| Crystal | Symmetry | System | Functional | Result |
|---|---|---|---|---|
| AgAl5S8 | F-43m | at 12 GPa | PBE+D3(BJ) | calculated band gap 1.6 eV |
| Te11Se | C2 | -1% biaxial strain in the (001) plane | PBEsol | volume 31 Å³/atom |